Simulation summary

* 180° (010) wall between ferroelectric domains of Pca21 orthorhombic Hf$_{0.625}$Zr$_{0.375}$O$_2$, tetragonal pattern in antiphase across the wall, in-register polar layers, local Pbca (space group 61) arrangement, 168-site random-alloy model, one configuration only: PBEsol on r2SCAN+rVV10 geometries (remark: not checked against measurements) DW energy -24 mJ/m², mean barrier for the wall to move one step, held flat (with oxygen crossing the cation plane) 241 mJ/m²
* 180° (010) wall between ferroelectric domains of Pca21 orthorhombic HfO$_2$, +2% biaxial strain orthogonal to the polarization axis, tetragonal pattern maintained and polar layers in register: LDA on r2SCAN+rVV10 geometries (remark: not checked against measurements) DW energy 325.7 mJ/m², energy barrier for collective wall migration by one step (O remains in its cation tetrahedron) 139.8 mJ/m²
* 180° polarization domain wall on (21$\bar{3}$0) in wurtzite-structure Ga$_{0.685}$Sc$_{0.315}$N, IDB*, kink density 1 per 2.5 cells, wall displacement via kink migration, single random-alloy realization, 216 sites: LDA on r2SCAN+rVV10 geometries (remark: not checked against measurements) DW energy 248 mJ/m²
* 180° (010) wall between ferroelectric domains of Pca21 orthorhombic Hf$_{0.5}$Zr$_{0.5}$O$_2$, with the tetragonal pattern reversed and the polar layers in register, which is locally Pbca, cations ordered in planes that alternate along c: r2SCAN+rVV10 (remark: not checked against measurements) DW energy -30.5 mJ/m², energy barrier for collective wall migration by one step (O remains in its cation tetrahedron) 561.8 mJ/m², field needed for barrier-free propagation of the wall as a whole at T = 0 K (oxygen stays in the same cation tetrahedron) 37 MV/cm, polarization jump across the domain wall, O kept within its cation tetrahedron 107.8 μC/cm², expansion normal to the domain wall -3 pm
* the 180° domain wall on (10-10) in R3c LiTaO3, the X wall, at -2% biaxial strain across the polar axis: r2SCAN+rVV10 (remark: not checked against measurements; the cell's two walls differ) DW energy 110.7 mJ/m², domain-wall sideways-motion barrier per unit area (entire wall advancing one step) 24.8 mJ/m², electric field at which the barrier to whole-wall motion vanishes at 0 K 5.2 MV/cm
* 180° polarization domain wall on (10$\bar{1}$0) in wurtzite-structure Al$_{0.667}$Y$_{0.333}$N, zigzag-type IDB*, one random solid-solution snapshot, N = 216 sites: PBEsol on r2SCAN+rVV10 geometries (remark: not checked against measurements) DW energy 122 mJ/m², mean energy barrier for one-step propagation of a planar domain wall 322 mJ/m²
* 180° polarization domain wall on (10$\bar{1}$0) in wurtzite-structure GaP, zigzag IDB* between domains of opposite polarity: LDA on r2SCAN+rVV10 geometries (remark: not checked against measurements) DW energy 255.7 mJ/m², domain-wall sideways-motion barrier per unit area (entire wall advancing one step) 524.0 mJ/m²
* (11$\bar{2}$0) 180° domain wall in R3c LiNbO$_3$, Y wall, both axes perpendicular to the polar direction strained by +1%: PBEsol (remark: not checked against measurements) DW energy 137.8 mJ/m², domain-wall sideways-motion barrier per unit area (entire wall advancing one step) 34.5 mJ/m², polarization change from one side of the DW to the other 156.5 μC/cm²
* 90° (101) domain wall with head-to-tail polarization in ferroelectric Pca2_1 Zr$_{0.75}$Hf$_{0.25}$O$_2$, a twin that exchanges a and c, by the operation (c,-b,a), cations ordered with one Hf in each 12-atom cell: HSE06 on r2SCAN+rVV10 geometries (remark: not checked against measurements) DW energy 563.9 mJ/m², energy barrier for collective wall migration by one step (O remains in its cation tetrahedron) 46.5 mJ/m²
* 180° polarization domain wall on (11$\bar{2}$0) in wurtzite-structure Al$_{0.917}$Sc$_{0.083}$N, armchair 180° wall, one random site decoration, 240 sites: LDA on r2SCAN+rVV10 geometries (remark: not checked against measurements) DW energy 273 mJ/m², mean energy barrier for one-step propagation of a planar domain wall 268 mJ/m²
* 180° polarization domain wall on (10$\bar{1}$0) in wurtzite-structure ZnSe, zigzag IDB*, -3% biaxial strain in the c-plane: HSE06 on r2SCAN+rVV10 geometries (remark: not checked against measurements) DW energy 154.5 mJ/m², domain-wall sideways-motion barrier per unit area (entire wall advancing one step) 272.1 mJ/m²
* 180° polarization domain wall on (21$\bar{3}$0) in wurtzite-structure ZnS, IDB*, kink density 1 per 2.5 cells, wall displacement via kink migration, ε$_{xx}$ = ε$_{yy}$ = +2% with z along the polar axis: r²SCAN (remark: not checked against measurements) DW energy 148.9 mJ/m², domain-wall sideways-motion barrier per unit area (entire wall advancing one step) 76.6 mJ/m², polarization change from one side of the DW to the other 121.1 μC/cm²
* 180° polarization domain wall on (31$\bar{4}$0) in wurtzite-structure CdSe, IDB*, kink density 1 per 3.5 cells, wall displacement via kink migration, ε$_{xx}$ = ε$_{yy}$ = +3% with z along the polar axis: LDA on r2SCAN+rVV10 geometries (remark: not checked against measurements) DW energy 93.5 mJ/m², domain-wall sideways-motion barrier per unit area (entire wall advancing one step) 38.7 mJ/m²
* 180° polarization domain wall on (11$\bar{2}$0) in wurtzite-structure MgTe, armchair inversion domain boundary, +3% biaxial strain perpendicular to the c axis: r2SCAN+rVV10 (remark: not checked against measurements) DW energy 63.2 mJ/m², domain-wall sideways-motion barrier per unit area (entire wall advancing one step) 66.4 mJ/m², electric field at which the barrier to whole-wall motion vanishes at 0 K 16 MV/cm, polarization change from one side of the DW to the other 80.0 μC/cm²
* the 180° domain wall on (10-10) in wurtzite BN, the zigzag inversion boundary IDB*, at +4% biaxial strain across the polar axis: PBEsol (remark: not checked against measurements) DW energy 680.6 mJ/m², polarization change from one side of the DW to the other 401.8 μC/cm²
* 180° polarization domain wall on (21$\bar{3}$0) in wurtzite-structure CdS, IDB*, kink density 1 per 2.5 cells, wall displacement via kink migration, ε$_{xx}$ = ε$_{yy}$ = -3% with z along the polar axis: r2SCAN+rVV10 (remark: not checked against measurements) DW energy 169.3 mJ/m², domain-wall sideways-motion barrier per unit area (entire wall advancing one step) 86.4 mJ/m², electric field at which the barrier to whole-wall motion vanishes at 0 K 22 MV/cm, polarization change from one side of the DW to the other 119.0 μC/cm²